Simulation summary

According to r2SCAN, Ru segregated at the fcc Ir Σ5 (210)[001] symmetric tilt GB (dopant on Ir site, 1.21 dopant atoms/nm²) (remark: the solute's site lies off the boundary plane) has a nearest-neighbor Ru-Ir distance (shortest) of 2.59 Å, a Bader partial charge on the Ru solute of 0.39 e and a solute-induced expansion normal to the boundary (relative to the clean boundary) of -0.01 Å.